Computed values

We ran PBEsol on GeSi5 (No. 156) and found that its V/N is 20.4 A^3/atom.
We ran LDA on TaHfSi (No. 69) and found that its V/N is 16.5 A^3/atom.
We ran r²SCAN+SOC on BeZnB (No. 216) and found that its V/N is 10.0 A^3/atom.
When Mg2ZnCu2O5 (No. 44) is calculated with MACE-MPA-0 (machine-learned potential), the V/N is 12.2 A^3/atom.
We ran MACE-MPA-0 (machine-learned potential) on YAgGe (No. 186) and found that its V/N is 21.5 A^3/atom.
We ran PBE0 on Rb2CaF4 (No. 139) and found that its V/N is 20.0 A^3/atom.
We ran mBEEF on TaVMoRu (P4mm) and found that its V/N is 14.8 A^3/atom.
We ran r2SCAN on Au6InSn (Fm-3m) and found that its V/N is 18.7 A^3/atom.